{"formula": "aqueous [RhCl5(H2O)]²⁻", "case": "octahedral, singlet", "xc": "B3LYP-D4/C-PCM with no outer waters", "shortest Rh–Cl bond length [Å]": 2.344, "longest Rh–Cl bond [Å]": 2.402, "Rh–OH2 bond length [Å]": 2.146}